Simulation summary

C6H7N3O3 (P21/c, No. 14), +0.8% isotropic strain within the (001) plane by optB88-vdW → calculated band gap 3.1 eV
CuLaO3 (Pm-3m, No. 221) by r2SCAN+SOC → calculated band gap 0.0 eV
NbCu7 (Fm-3m), on the lattice of CrCu7 by LDA → calculated band gap 0.0 eV
Br3Cl4Cs4ISr2 (Amm2, No. 38) by rSCAN → calculated band gap 4.8 eV
Cl2HNa (Pnnm, No. 58), ε_[010] = +1.5%, uniaxial by SCAN → calculated band gap 6.2 eV
C6N6Na2Pt (P-31m, No. 162) by GW (G₀W₀@HSE06) → calculated band gap 9.5 eV
Ge2S3Se3Sn (P3m1, No. 156) by rev-vdW-DF2 → calculated band gap 0.0 eV
In4S2SeTe (P1, No. 1), ordered, space group Cm, 60% unlike pairs by HSE06+D3 → calculated band gap 1.4 eV
ordered Ge2.5Si1.5C3 (Cm, No. 8) by GFN1-xTB (tight binding) → calculated band gap 0.0 eV
Pt2Se6Zr (C2/m, No. 12), -1.2% isotropic strain within the (001) plane by evGW0@PBEsol → calculated band gap 1.1 eV
Ni2CuSe6 (C2/m) by r²SCAN (remark: doubtful: it relaxed to a cell whose proportions differ from the given one's by over 8%) → calculated band gap 0.0 eV
CdGa2GeO5 (P3m1, No. 156) by MS2 → calculated band gap 0.5 eV